Calculated properties

Formula  Space group  System  Theory  Result
Co  Fm-3m  solute Si on the (111) surface, unreconstructed, with the B step (close-packed, with a triangular microfacet), on the vicinal (332) surface with terraces 11.3 Å wide, one Si per 7.3 Å of step, with Si as an adatom on the terrace, in an hcp hollow  PBEsol  perpendicular distance d⊥ above the bulk-terminated terrace 1.63 Å; nearest Si–Co separation 2.22 Å
Ir  Fm-3m  solute Si on the (111) surface, unreconstructed, with the B step (close-packed, with a triangular microfacet), on the vicinal (332) surface with terraces 12.5 Å wide, one Si per 8.1 Å of step, with Si as an adatom on the terrace, in an fcc hollow  PBEsol  perpendicular distance d⊥ above the bulk-terminated terrace 1.77 Å; nearest Si–Ir separation 2.37 Å
copper  Fm-3m  Bi solute atom at the (111) surface, Bi adatom at an fcc hollow site on the terrace, unreconstructed vicinal (557) surface, A-type steps, terrace width 12.4 Å, one Bi per 7.6 Å of step length  PBEsol  perpendicular distance d⊥ above the bulk-terminated terrace 2.04 Å; nearest Bi–Cu separation 2.59 Å